- non-crystalline SiO<sub>2</sub> with 4.1 surface OH groups per square nanometer, reaction O-H* + Ru(EtCp)2 → O-Ru(EtCp)* + EtCpH (Ru(EtCp)2 = bis(ethylcyclopentadienyl)ruthenium) at a full inhibitor layer of (diethylamino)trimethylsilane (bound by SiMe3(NEt2) + H* → SiC3H9* + C4H11N; 2.8 per nm²), in-plane cell area 1.45 nm², pressure of the gas 10 Pa: transition-state theory on HSE06-D3(BJ)//r2SCAN+rVV10 (remark: not checked against measurements; from a constrained structure, not a true saddle; one patch of a glass that a learned potential made; the slab has a lower form; with estimated vibrations) log10 k<sub>fwd</sub> (k<sub>fwd</sub> in s⁻¹, adsorbed reactant) at 250 °C -45.4
- a-Si<sub>3</sub>N<sub>4</sub> slab terminated by NH<sub>2</sub> (4.3 nm⁻²) and NH (4.3 nm⁻²), reaction N-H* + Ru(tmm)(CO)3 → N-Ru(CO)3(tmm·H)* (Ru(tmm)(CO)3 = tricarbonyl(trimethylenemethane)ruthenium) at a full inhibitor layer of HCOOH (bound by HCOOH + NH2* → CHO2* + NH3; 4.3 per nm²), less one molecule per cell,, in-plane cell area 1.16 nm², pressure of the gas 10 Pa: transition-state theory on optB88-vdW//r2SCAN+rVV10 (remark: not checked against measurements; from a constrained structure, not a true saddle; its edge-sharing tetrahedra may be unusually reactive; one patch of a glass that a learned potential made; the slab has a lower form; the true top may be higher; with estimated vibrations) log10 k<sub>fwd</sub> (k<sub>fwd</sub> in s⁻¹, adsorbed reactant) at 250 °C 0.5